crystal & space group & functional & result \\
\hline
Ba$_{2}$Cu$_{3}$AmO$_{6}$ & P4/mmm & r2SCAN+U & barium electric field gradient (V$_{zz}$) 14.2 ×10²¹ V/m²; Ba-site field-gradient asymmetry parameter 0.01; magnitude of C$_{Q}$(Ba) 81.1 MHz; highest ν$_{NQR}$(Ba) 40.6 MHz \\
SrMg14NiO16 & P4/mmm & r2SCAN+U & strontium electric field gradient (V$_{zz}$) -14.0 ×10²¹ V/m²; Sr-site field-gradient asymmetry parameter 0.00; magnitude of C$_{Q}$(Sr) 103 MHz; highest ν$_{NQR}$(Sr) 17.2 MHz; nickel electric field gradient (V$_{zz}$) 2.94 ×10²¹ V/m²; Ni-site field-gradient asymmetry parameter 0.00 \\